{"compound": "Mo4Te5S3", "space_group": "Cm", "system": "+3% shear strain between [001] and [010]", "method": "rVV10", "strain energy per atom [meV/atom]": 3.433, "stress in shear [GPa]": 1.550}
{"compound": "Nb3WMo3", "space_group": "Fmm2", "system": "-2.25% uniaxial strain along [010], other dimensions held", "method": "MACE-MPA-0 (machine-learned potential)", "strain energy per atom [meV/atom]": 10.68, "uniaxial tensile stress (negative in compression) [GPa]": -9.304}
{"compound": "In3Al2N2P3", "space_group": "R3m, #160", "system": "-3% biaxial strain in the (0001) plane, other dimensions held", "method": "PBEsol", "strain energy per atom [meV/atom]": 24.87, "mean biaxial stress (tension positive) [GPa]": -7.287}
{"compound": "Hf2TiW3C2", "space_group": "P3m1, #156", "system": "+2.25% biaxial strain in the (0001) plane, other dimensions held", "method": "PET-OMat-S (machine-learned potential)", "strain energy per atom [meV/atom]": 19.34, "mean biaxial stress (tension positive) [GPa]": 8.662}
{"compound": "La2Sb", "space_group": "I4/mmm, #139", "system": "+3.6% biaxial strain in the (001) plane", "method": "PET-OMat-S (machine-learned potential)", "strain energy per atom [meV/atom]": 18.69, "mean biaxial stress (tension positive) [GPa]": 2.390}
{"compound": "BaMg2Si2O7", "space_group": "C2/c, #15", "system": "+2% uniaxial strain along [100], other dimensions held", "method": "rigid-ion Morse (force field)", "strain energy per atom [meV/atom]": 1.341, "uniaxial tensile stress (negative in compression) [GPa]": 1.546}
{"compound": "HfCl4", "space_group": "P2/c, #13", "system": "+1% biaxial strain in the (001) plane", "method": "rev-vdW-DF2", "strain energy per atom [meV/atom]": 0.120, "mean biaxial stress (tension positive) [GPa]": 0.204}
{"compound": "Ga2CrTeO8", "space_group": "Cmmm, #65", "system": "-2.4% biaxial strain in the (001) plane", "method": "PBEsol", "remark": "doubtful: two programs disagree under PBEsol", "strain energy per atom [meV/atom]": 5.554}
{"compound": "Pd20AgAu3", "space_group": "I4/mmm, #139", "system": "+0.8% uniaxial strain along [110]", "method": "PET-OMat-S (machine-learned potential)", "strain energy per atom [meV/atom]": 0.168, "uniaxial tensile stress (negative in compression) [GPa]": 0.421}
{"compound": "TiSi2-type RuAl2", "system": "+2.4% uniaxial strain along [010]", "method": "AM05", "strain energy per atom [meV/atom]": 7.273, "uniaxial tensile stress (negative in compression) [GPa]": 6.919}
{"compound": "LaAg2O4", "space_group": "I41/a, #88", "system": "+1.5% biaxial strain in the (001) plane", "method": "r2SCAN", "strain energy per atom [meV/atom]": 3.071, "mean biaxial stress (tension positive) [GPa]": 2.592}
{"compound": "IrRhSi2", "space_group": "P21/m, #11", "system": "+1% biaxial strain in the (010) plane", "method": "OFR2", "strain energy per atom [meV/atom]": 2.580, "mean biaxial stress (tension positive) [GPa]": 3.067}
{"compound": "Cs2AlGaC4O12", "space_group": "P-1", "system": "+1% uniaxial strain along [100]", "method": "PET-OMat-S (machine-learned potential)", "strain energy per atom [meV/atom]": 0.485, "uniaxial tensile stress (negative in compression) [GPa]": 1.135}
{"compound": "MoIrCo5Al", "space_group": "Amm2, #38", "system": "-1.5% biaxial strain in the (100) plane", "method": "GAM", "strain energy per atom [meV/atom]": 10.24, "mean biaxial stress (tension positive) [GPa]": -8.386}
{"compound": "FeRh2S4", "space_group": "P-1, #2", "system": "-1% uniaxial strain along [001]", "method": "PET-OMat-S (machine-learned potential)", "strain energy per atom [meV/atom]": 0.578, "uniaxial tensile stress (negative in compression) [GPa]": -1.192}
{"compound": "Np", "space_group": "P4/nmm, #129", "system": "+2.4% biaxial strain in the (001) plane", "method": "SevenNet-l3i5 (machine-learned potential)", "strain energy per atom [meV/atom]": 15.06, "mean biaxial stress (tension positive) [GPa]": 5.678}
{"compound": "BaPb3", "space_group": "R-3m, #166", "system": "+2.25% uniaxial strain along [0001]", "method": "r2SCAN", "remark": "doubtful", "strain energy per atom [meV/atom]": 2.723}
{"compound": "Yb2AgAuIn4", "space_group": "Amm2, #38", "system": "+3% uniaxial strain along [010], other dimensions held", "method": "MACE-MPA-0 (machine-learned potential)", "strain energy per atom [meV/atom]": 5.438, "uniaxial tensile stress (negative in compression) [GPa]": 2.339}
{"compound": "Cu4ZnCdSn2S8", "space_group": "C2, #5", "system": "+2% biaxial strain in the (001) plane, other dimensions held", "method": "r2SCAN", "strain energy per atom [meV/atom]": 7.813, "mean biaxial stress (tension positive) [GPa]": 3.104}
{"compound": "Sc2VAsO8", "space_group": "I-4, #82", "system": "+2% uniaxial strain along [001], other dimensions held", "method": "r2SCAN", "strain energy per atom [meV/atom]": 2.523, "uniaxial tensile stress (negative in compression) [GPa]": 4.337}
{"compound": "Fe3Si", "space_group": "Fm-3m", "system": "-2.4% uniaxial strain along [001]", "method": "HSE06", "remark": "doubtful", "strain energy per atom [meV/atom]": -40.79, "uniaxial tensile stress (negative in compression) [GPa]": 9.960}
{"compound": "YbPd2Pt", "space_group": "P4/mmm", "system": "-0.8% biaxial strain in the (001) plane", "method": "r2SCAN", "strain energy per atom [meV/atom]": 1.356, "mean biaxial stress (tension positive) [GPa]": -1.481}
{"compound": "FeAl", "space_group": "Pm-3m", "system": "+3% shear strain between [001] and [110]", "method": "EAM (force field)", "strain energy per atom [meV/atom]": 2.401, "stress in shear [GPa]": 1.912}
{"compound": "CdHg4SeTe4", "space_group": "Imm2, #44", "system": "-3% biaxial strain in the (001) plane", "method": "r2SCAN", "strain energy per atom [meV/atom]": 7.763, "mean biaxial stress (tension positive) [GPa]": -1.245}
{"compound": "Sr2InBi5", "space_group": "Cmmm, #65", "system": "+6.75% shear strain between [100] and [010]", "method": "PET-OMat-S (machine-learned potential)", "strain energy per atom [meV/atom]": 7.198, "stress in shear [GPa]": 1.080}
{"compound": "CoVO4", "space_group": "Cmmm, #65", "system": "+2% biaxial strain in the (100) plane, other dimensions held", "method": "PET-MAD-S 1.6 (machine-learned potential)", "strain energy per atom [meV/atom]": 13.92, "mean biaxial stress (tension positive) [GPa]": 11.51}
{"compound": "BaScCuSe3", "space_group": "Cmcm, #63", "system": "-3% uniaxial strain along [100]", "method": "SevenNet-l3i5 (machine-learned potential)", "strain energy per atom [meV/atom]": 5.282, "uniaxial tensile stress (negative in compression) [GPa]": -2.295}
{"compound": "cotunnite-type CdF2", "system": "+2% biaxial strain in the (010) plane", "method": "SevenNet-l3i5+D3(BJ) (machine-learned potential)", "strain energy per atom [meV/atom]": 3.859, "mean biaxial stress (tension positive) [GPa]": 2.452}
{"compound": "AgGaS2", "space_group": "P3m1, #156", "system": "-3% uniaxial strain along [11-20]", "method": "PET-OMat-S (machine-learned potential)", "strain energy per atom [meV/atom]": -10.91, "uniaxial tensile stress (negative in compression) [GPa]": 0.172}
{"compound": "B1 InN", "system": "-2.4% biaxial strain in the (001) plane", "method": "PBEsol", "strain energy per atom [meV/atom]": 15.51, "mean biaxial stress (tension positive) [GPa]": -8.553}
{"compound": "BaSrZr2O6", "space_group": "Imm2, #44", "system": "-1% uniaxial strain along [100]", "method": "PET-MAD-S 1.6 (machine-learned potential)", "strain energy per atom [meV/atom]": 1.031, "uniaxial tensile stress (negative in compression) [GPa]": -2.299}
{"compound": "AlB2-type TaB2", "space_group": "P6/mmm", "system": "+3.6% uniaxial strain along [11-20], other dimensions held", "method": "PET-MAD-S 1.6 (machine-learned potential)", "strain energy per atom [meV/atom]": 16.84, "uniaxial tensile stress (negative in compression) [GPa]": 15.87}